First-principles data

At the isotropic Eliashberg theory in PBEsol level, BaSrBiSb₂ [Imm2] shows a superconducting temperature by isotropic Eliashberg theory of 5.1 K. According to G₀W₀@r2SCAN, KGe₃TaO₉ [P-6c2] has a least direct gap by G0W0 from r2SCAN of 6.70 eV and an excess of the least direct gap over the band gap by G0W0 from r2SCAN of 0.15 eV. At the DFT (r2SCAN) level, Li₆O₂(O₂) [C2/m] shows a formation energy of -1.78 eV/atom. According to DFT (r2SCAN), Ba₂ZnMoO₆ [Fm-3m] has a formation energy of -2.59 eV/atom. At the hybrid DFT (HSE06) level, ordered TaPtGa₀.₅Al₀.₅ [Pmmn] shows a volume of 15.7 Å³/atom. At the DFT (r2SCAN) level, KPbF₃ [R3c] shows a hydrostatic piezoelectric coefficient of 4.3 pC/N, a least principal strain coefficient in a field along the polar axis of -9.5 pC/N, a largest piezoelectric shear coefficient of 106.2 pC/N and a largest coupling of a shear thickness vibration of 42.3 %. According to hybrid DFT (HSE06), BaSbO3Se [R-3] has a calculated band gap of 2.07 eV. At the vdW-DF-cx level, chalcopyrite CuBS₂ shows a volume of 14.0 Å³/atom.